Computed values

- 4H-silicon carbide, Li dopant on a C site, 4H polytype, quasi-cubic (k) C site, charge -1, Li relaxed off the site, like an interstitial beside a vacancy, no free-carrier scattering, 1e20 defects/cm³, averaged over directions: HSE06 (partly with r²SCAN force constants) + T-matrix and Boltzmann transport (remark: the same calculation in r2SCAN missed its lab check on dopants that give free carriers; the defect's scattering is probably a little low; from a small supercell, whose images affect the defect strongly) lattice thermal conductivity at 300 K (with only the defect's force-constant change) 209 W/(m K)